Simulation summary

| crystal | space group | theory | bulk modulus K [GPa] |
|---|---|---|---|
| Sr3Al | No. 123 | DFT (r2SCAN) | 18 |